According to r2SCAN, at 300 K with vibrations, CaZrN2 (R-3m) has a r2SCAN volume at 300 K including vibrational effects of 13.44 Å³ per atom.